Crystal	System	Theory	Remark	W contribution to the conduction band minimum [%]	Spin splitting at the bottom of the conduction band (E_minority − E_majority) [eV]
Zn₂SnO₄ (P₄₁₂₂) with W at 6.25% of the Sn positions and a dopant density of 7.7×10^20 cm^-3	non-SOC calculation, ordered array of neutral impurities, host at its undoped r2SCAN lattice constants	TASK on r²SCAN geometries	not checked against measurements; dopant states pin the Fermi level, so the carrier count is an estimate	13	0.000